We ran LC-ωPBE-D3(BJ)/SMD//B3LYP-D4 on the aqueous-phase water attack that cleaves the Si-C bond of a low-k carbon-doped oxide model (the SiF3-CH3 cluster) (1 further explicit water, in pure water, associative path) (remark: this method missed its lab check) and found that its complexation free energy at 25 °C (reactant complex minus separated reactants) is 22.4 kJ mol⁻¹, its Gibbs energy of the first transition state relative to the separated reactants (2 Si-O bonds form, 25 °C) is 71.3 kJ/mol, its ΔG(separated reactants → intermediate adduct) at 25 °C is 66.9 kJ mol⁻¹, its ΔG of TS2 vs. separated reactants (Si–C cleavage + H transfer, 25 °C) is 179.7 kJ mol⁻¹ and its product-complex free energy at 25 °C, referenced to the free reactants is -58.4 kJ mol⁻¹.